First-principles data

* gaseous PH2(SH), name: (sulfanyl)phosphine: binary-encounter-Bethe (BEB) theory on Hartree-Fock orbitals with an ωB97M-V threshold (remark: not checked against measurements) electron-impact total ionization cross section (TICS) at 10 eV 0.0430 Å², electron-impact total ionization cross section (TICS) at 12 eV 0.802 Å², electron-impact total ionization cross section (TICS) at 15 eV 1.95 Å², electron-impact total ionization cross section (TICS) at 20 eV 4.14 Å², electron-impact total ionization cross section (TICS) at 30 eV 6.76 Å², electron-impact total ionization cross section (TICS) at 50 eV 8.47 Å²